DFT-LDA predicts that a sheet of AlP has a lowest ω_opt(Γ) (< 0 if imaginary) of 44.01 cm-1.
GGA-PBEsol predicts that SrZrPt2Bi2 (R3m, #160) has a lattice parameter a of 4.670 Å, a c-axis lattice parameter of 23.98 Å, a crystallographic density Dx of 10.85 g/cm³, a mean nearest-neighbor separation of 2.777 Å, a shortest Sr nearest-neighbour distance of 3.050 Å and a distance from strontium to the furthest atom in its first coordination sphere of 3.402 Å.
GGA-PBE gives TiPb2TaO6 (Pmm2) (on the lattice of AlPb2TaO6) a theoretical energy gap of 0.0 eV.
GGA-PBE gives Cu2Al3 (P-3m1, #164) (+0.8% biaxial strain parallel to (0001)) a strain along the (0001) plane normal of -0.316 %.
GGA-PBEsol predicts that NiAl2O4 spinel (+1.5% [110] uniaxial strain, lateral dimensions fixed) has a mean nearest-neighbor separation of 1.923 Å, a shortest O nearest-neighbour distance of 1.917 Å and a distance from oxygen to the furthest atom in its first coordination sphere of 1.956 Å.
TPSS predicts that SnPbSi2O8 (Pm, #6) has a theoretical energy gap of 1.0 eV.
r²SCAN gives In4Al2AsSb5 (P3m1) a theoretical energy gap of 0.0 eV.
GGA-PBE gives In2PAs (Cm) a minimum pair distance r_min around In sites of 2.583 Å.
GGA-PBEsol predicts that Na3N (P6/mmm) (+3.38% shear strain between [0001] and [1-100]) has a mean nearest-neighbor separation of 2.458 Å, a shortest N nearest-neighbour distance of 2.359 Å and a distance from nitrogen to the furthest atom in its first coordination sphere of 2.558 Å.
PBE+D3(BJ) gives ordered In0.75Ga0.25Te0.5Se0.5 (P3m1, #156) (uniaxial strain ε = +1.6% along [11-20]) a V/N of 31 Å³ per atom.
PET-MAD-S 1.6 (machine-learned potential) gives TiSiC2 (P3m1, #156) a C44 of 60.88 GPa, a ν (Hill average) of 0.285, a vL (polycrystal) of 9.242 km/s, a transverse acoustic velocity vT in polycrystalline form of 5.067 km/s and a Debye temperature from elastic wave velocities of 740.8 K.
GGA-PBEsol predicts that simple cubic Sn has a GH of 13.81 GPa, a Young's modulus (Voigt–Reuss–Hill average) of 38.25 GPa, a C11 of 130.3 GPa, a C12 of 18.20 GPa, a C44 of 2.34 GPa and a ν (Hill average) of 0.385. When Sn (I41/amd) is measured, the shear modulus is 20.8 GPa (polycrystal, rolled) and the Poisson's ratio is 0.34 (polycrystal, rolled). When Sn (body-centred tetragonal, I41/amd) is measured, the Young's modulus is 55 GPa.
GGA-PBE gives Ti3TaSi8 (Cm) a DOS within ~0.4 eV of EF of 0.354 states/eV per atom.
PET-OMat-S (machine-learned potential) predicts that PbSi2 (C2/m, #12) (-0.8% biaxial strain parallel to (001)) has a strain energy Es of 0.956 meV atom⁻¹ and a mean in-plane stress (negative in compression) of -0.742 GPa.
SevenNet-0 (machine-learned potential) predicts that Li2VGaO4 (P2/m, #10) (remark: without LO-TO splitting) has a highest phonon wavenumber at q = 0 (without LO–TO splitting) of 531 cm-1.
MACE-MPA-0 (machine-learned potential) predicts that Ba2SrTi3O9 (Cmmm, #65) (+2% (001) biaxial strain, out-of-plane dimension fixed) has a strain energy Es of 12.13 meV atom⁻¹ and a mean in-plane stress (negative in compression) of 7.159 GPa.